First-principles data

Formula, Symmetry, Case, Theory, Remark, Surface formation energy [J/m2], experiment
Ru-Ni-Cu compound RuNiCu3, "I4mm, #107", "(110) slab, film thickness 7.1 Å", DFT (PBEsol), -, 2.26, -
(10-10) WZ gallium arsenide surface, -, film thickness 13.8 Å, PET-OMat-S+D3(BJ) (machine-learned potential), -, 0.72, "GaAs (zinc-blende, F-43m): surface energy 0.86 J/m² ((110) face)"
(110) ordered PbTe0.5S0.5 surface, "P4/mmm, #123", film thickness 6.3 Å, DFT (PBEsol), -, 0.13, -
W-Mo compound WMo2, "Fmmm, #69", "(001) slab, film thickness 13.3 Å", PET-MAD-S 1.6 (machine-learned potential), -, 2.98, -
zirconium tantalum carbide (ZrTa2C3), "P-3m1, #164", "(10-10) slab, film thickness 11.0 Å", vdW-DF-cx, doubtful: it includes the strain energy of another functional's geometry, 4.17, -
HfTiO4, C2/m, "(001) surface, 13.1 Å film", DFT (PBE), -, 0.46, -
Li-Cu-Cd compound LiCu2Cd, "P63/mmc, #194", "(10-10) slab, film thickness 7.3 Å", PET-MAD-S 1.6 (machine-learned potential), -, 1.31, -
(10-10) platinum diantimonide surface, "P-3m1, #164", film thickness 3.5 Å, PET-OMAD-S (machine-learned potential), -, 0.75, -
(010) ferroelectric orthorhombic hafnia surface, -, film thickness 15.1 Å, DFT (PBEsol), doubtful: it includes the strain energy of another functional's geometry, 1.94, -
indium aluminum oxide (InAlO3), "C2/m, #12", "(100) slab, film thickness 6.3 Å", WC, doubtful: it includes the strain energy of another functional's geometry, 0.56, -
(010) titanium aluminide surface, "C2/m, #12", film thickness 10.2 Å, DFT (r2SCAN), -, 2.01, -
(010) GaAl3PAs3 surface, "Cm, #8", film thickness 10.0 Å, PBE+D3(BJ), doubtful: it includes the strain energy of another functional's geometry, 0.96, -
potassium copper arsenide (K2CuAs), "Cmcm, #63", "(010) slab, film thickness 19.1 Å", DFT (PBE), -, 0.56, -
(11-20) ordered In0.75Al0.25N surface, "P3m1, #156", film thickness 5.1 Å, DFT (PBE), doubtful: it includes the strain energy of another functional's geometry, 1.32, -
HfZrN2, Pmmn, "(001) surface, 5.5 Å film", PET-OMat-S (machine-learned potential), -, 1.41, -
Pd3Fe, Pmmn, "(100) surface, 8.9 Å film", MEAM (force field), -, 1.70, -
(111) cesium hexaiodostannate double perovskite surface, -, film thickness 13.9 Å, SevenNet-l3i5+D3(BJ) (machine-learned potential), -, 0.11, -
manganese iron germanide (MnFeGe2), "P21, #4", "(100) slab, film thickness 13.9 Å", DFT (PBE), doubtful: it includes the strain energy of another functional's geometry, 1.24, -
(100) magnesium metagermanate surface, "C2/m, #12", film thickness 12.4 Å, DFT (PBE), doubtful: it includes the strain energy of another functional's geometry, 0.21, -
(001) Hg2P3Cl surface, "C2/c, #15", film thickness 15.0 Å, DFT (PBE), doubtful: it includes the strain energy of another functional's geometry, 0.61, -
MnFe2Co, P4mm, "(110) surface, 7.9 Å film", MEAM (force field), -, 1.97, -
Nb2CN, P3m1, "(11-20) surface, 8.1 Å film", PET-OMat-S (machine-learned potential), -, 1.43, -
(11-20) ordered Mg0.5Zn0.5Se surface, "P3m1, #156", film thickness 4.1 Å, PBE+D3(BJ), doubtful: it includes the strain energy of another functional's geometry, 0.53, -
(010) calcium fluoride surface, "Pnma, #62", film thickness 7.3 Å, DFT (PBEsol), doubtful: it includes the strain energy of another functional's geometry, 0.64, CaF2 (Fm-3m): surface energy 0.45 J/m² (experimental)
(010) GeSi2N4 surface, "P21/m, #11", film thickness 5.9 Å, PBE+D3(BJ), doubtful: it includes the strain energy of another functional's geometry, 2.70, -
(110) B2 TiZn surface, "Pm-3m, #221", film thickness 6.6 Å, WC, doubtful: it includes the strain energy of another functional's geometry, 2.06, -
Al6As4SbP, Cm, "(010) surface, 18.4 Å film", DFT (r2SCAN), doubtful: it includes the strain energy of another functional's geometry, 0.86, -
(100) ordered Cd0.2Hg0.8Se surface, "I-4m2, #119", film thickness 8.9 Å, PET-MAD-S 1.6 (machine-learned potential), -, 0.23, -
(010) magnesium germanium arsenide surface, "Pna21, #33", film thickness 4.2 Å, PET-OMat-S (machine-learned potential), -, 0.45, -
PtPdGe2, P21/m, "(010) surface, 3.6 Å film", DFT (PBE), doubtful: it includes the strain energy of another functional's geometry, 0.72, -
MoP, P-6m2, "(11-20) surface, 4.8 Å film", SevenNet-0 (machine-learned potential), -, 1.54, -
cesium silver gallium chloride (Cs2AgGaCl6), "P-3m1, #164", "(11-20) slab, film thickness 14.8 Å", DFT (PBE), -, 0.12, -